crystal & theory & elastic stiffness constant C$_{44}$ [GPa] & lab value \\
\hline
face-centered cubic platinum & DFT (r2SCAN) & 66.14 & C44 76.5 GPa (single crystal, 300 K) \\